Simulation summary

| Crystal | Symmetry | System | Method | Strain energy E<sub>s</sub> [meV/atom] | Mean in-plane normal stress in the tension-positive convention [GPa] |
|---|---|---|---|---|---|
| Ni<sub>2</sub>W | Cmcm, No. 63 | +2% biaxial strain in the (001) plane, other dimensions held | MACE-MPA-0 (machine-learned potential) | 17.14 | 10.51 |